One Ne atom in FSG dielectric (SiOF) with [F] = 7 at.% (Si36F8O68) was studied in r2SCAN+rVV10 (remark: not checked against measurements; the glass is a bond-switching model; in some cells the top is approximate, as no saddle converged), where its gas permeation barrier, taken as the maximum insertion energy along the easiest path through the glass with respect to the free gas (median of 5 supercells) equals 0.16 eV, its ZPE-corrected Ea for permeation (energy maximum on the lowest-barrier route through the amorphous solid, relative to the free gaseous permeant, median of 5 cells) equals 0.18 eV, its median percolation barrier for diffusion through 5 glass cells, each measured from its deepest site equals 0.31 eV and its diffusion activation barrier ED with zero-point vibrational energy (deepest well to the highest point on the easiest path through the amorphous matrix, median for 5 cells) equals 0.32 eV.
One H2 molecule in amorphous ZrO2 (at one cell's bottleneck, in a ring of 4 Zr and 4 O atoms, centred 0.64 Å from the nearest atom of the undisturbed glass, closest contact H to O 1.90 Å) was studied in r2SCAN on r2SCAN+rVV10 geometries (remark: not checked against measurements; a learned potential made the glass; bonds of the glass change; for the intact gas, which may also react with the glass), where its ETS − E_gas for permeation (TS: highest point of the easiest path through the glass, gas: free-gas reference state) equals 2.00 eV and its diffusion activation energy ED (maximum along the most favourable pathway through the glass, measured from the most stable site) equals 1.61 eV.
One Xe atom in Si27C18O45H54 supercell representing low-k OSG (SiCOH) with 2 terminal methyls per 3 Si (at one supercell's bottleneck, with a closest Xe–H contact of 2.88 Å and its centre 1.74 Å from the nearest atom of the empty host) was studied in r2SCAN on r2SCAN+rVV10 geometries (remark: not checked against measurements; the glass is a bond-switching model; the top is approximate, as no saddle converged), where its ETS − E_gas for permeation (TS: highest point of the easiest path through the glass, gas: free-gas reference state) equals 0.48 eV and its diffusion activation energy ED (maximum along the most favourable pathway through the glass, measured from the most stable site) equals 0.55 eV.
One NH3 molecule in amorphous SiO2 of low density (at one cell's bottleneck, in a ring of 9 Si and 9 O atoms, centred 2.8 Å from the nearest atom of the undisturbed glass, closest contact H to O 2.33 Å) was studied in r2SCAN+rVV10 (remark: not checked against measurements; the glass is a bond-switching model; one of the path's saddles is unconfirmed, so the barrier may be too low; a lower path may be missing; the top is approximate, as no saddle converged), where its ETS − E_gas for permeation (TS: highest point of the easiest path through the glass, gas: free-gas reference state) equals -0.23 eV, its diffusion activation energy ED (maximum along the most favourable pathway through the glass, measured from the most stable site) equals 0.50 eV and its zero-point energy correction to the permeation barrier equals 0.06 eV.
One NO molecule in BPSG dielectric containing three boron and two phosphorus atoms per 14 silicon atoms (represented by Si28B6P4O75) (at the bottleneck window of one cell, a ring made up of 5 Si, 1 B, 1 P and 7 O, centered 1.95 Å from the nearest atom of the guest-free glass, shortest contact r(N···O) = 2.36 Å) was studied in r2SCAN on r2SCAN+rVV10 geometries (remark: not checked against measurements; the glass is a bond-switching model; the search can miss sites where the gas takes an electron or reacts), where its ETS − E_gas for permeation (TS: highest point of the easiest path through the glass, gas: free-gas reference state) equals 0.74 eV and its diffusion activation energy ED (maximum along the most favourable pathway through the glass, measured from the most stable site) equals 0.84 eV.
One CH4 molecule in amorphous hydrogenated silicon nitride (SiN:H) with 20 atomic percent hydrogen (simulation cell Si44N62H26) was studied in PBE0-D3(BJ) on r2SCAN+rVV10 geometries (remark: not checked against measurements; the glass is a bond-switching model), where its gas permeation barrier, taken as the maximum insertion energy along the easiest path through the glass with respect to the free gas (median of 5 supercells) equals 3.45 eV and its median percolation barrier for diffusion through 5 glass cells, each measured from its deepest site equals 3.18 eV.
One He atom in a-Si4O5N2 (passing through a ring of 6 Si, 3 N and 3 O at one periodic cell's bottleneck, centred 2.04 Å from the nearest atom of the undisturbed structure, closest contact 2.27 Å between He of the gas and O of the glass) was studied in r2SCAN on r2SCAN+rVV10 geometries (remark: not checked against measurements; a learned potential made the glass), where its ETS − E_gas for permeation (TS: highest point of the easiest path through the glass, gas: free-gas reference state) equals 0.38 eV and its diffusion activation energy ED (maximum along the most favourable pathway through the glass, measured from the most stable site) equals 0.38 eV.
Within r2SCAN on r2SCAN+rVV10 geometries, one H2 molecule in amorphous organosilicate dielectric (SiCOH) with a CH2 bridge fraction of 0.25 (model composition Si32C16O48H32) (one simulation cell's bottleneck, Si9C1O8 ring, centered 2.17 Å from the closest atom of the pristine glass, closest contact H···H = 2.06 Å) (remark: not checked against measurements; the glass is a bond-switching model) is found to have an ETS − E_gas for permeation (TS: highest point of the easiest path through the glass, gas: free-gas reference state) of 0.40 eV and a diffusion activation energy ED (maximum along the most favourable pathway through the glass, measured from the most stable site) of 0.46 eV.
One CH4 molecule in amorphous SiOCN with 11% H (modelled as Si40O40N18C10H14) (at one cell's bottleneck, in a ring of 9 Si, 6 N and 3 O atoms, centred 1.74 Å from the nearest atom of the undisturbed glass, closest contact H to H 1.84 Å) was studied in r2SCAN+rVV10 (remark: not checked against measurements; the glass is a bond-switching model), where its ETS − E_gas for permeation (TS: highest point of the easiest path through the glass, gas: free-gas reference state) equals 1.24 eV, its diffusion activation energy ED (maximum along the most favourable pathway through the glass, measured from the most stable site) equals 1.62 eV and its zero-point energy correction to the permeation barrier equals 0.13 eV.
Within rev-vdW-DF2 on r2SCAN+rVV10 geometries, one He atom in hydrogenated amorphous SiCN with 39 atomic percent hydrogen (simulated as Si36N22C28H54) (at one supercell's bottleneck, with a closest He–H contact of 2.24 Å and its centre 2.11 Å from the nearest atom of the empty host) (remark: not checked against measurements; the glass is a bond-switching model) is found to have an ETS − E_gas for permeation (TS: highest point of the easiest path through the glass, gas: free-gas reference state) of 0.05 eV and a diffusion activation energy ED (maximum along the most favourable pathway through the glass, measured from the most stable site) of 0.10 eV.
Within r2SCAN+rVV10, one H2 molecule in a-Si2N2O (passing through a ring of 7 Si, 5 N and 2 O at one periodic cell's bottleneck, centred 1.96 Å from the nearest atom of the undisturbed structure, closest contact 1.99 Å between H of the gas and O of the glass) (remark: not checked against measurements; a learned potential made the glass) is found to have an ETS − E_gas for permeation (TS: highest point of the easiest path through the glass, gas: free-gas reference state) of 1.17 eV, a diffusion activation energy ED (maximum along the most favourable pathway through the glass, measured from the most stable site) of 1.14 eV and a zero-point energy correction to the permeation barrier of 0.18 eV.
Within r2SCAN on r2SCAN+rVV10 geometries, one He atom in methylated silica glass (SiCOH) with equal numbers of methyl groups and Si atoms (simulation cell Si22C22O33H66) (at one supercell's bottleneck, with a closest He–H contact of 2.26 Å and its centre 1.49 Å from the nearest atom of the empty host) (remark: not checked against measurements; the glass is a bond-switching model) is found to have an ETS − E_gas for permeation (TS: highest point of the easiest path through the glass, gas: free-gas reference state) of 0.23 eV and a diffusion activation energy ED (maximum along the most favourable pathway through the glass, measured from the most stable site) of 0.23 eV.
Within PBE0-D3(BJ) on r2SCAN+rVV10 geometries, one N2 molecule in organosilicate glass (SiCOH) with one methyl group to three Si (modelled as Si30C10O55H30) (at one cell's bottleneck, centred 1.34 Å from the nearest atom of the undisturbed glass, closest contact N to H 2.47 Å) (remark: not checked against measurements; the glass is a bond-switching model) is found to have an ETS − E_gas for permeation (TS: highest point of the easiest path through the glass, gas: free-gas reference state) of 0.55 eV.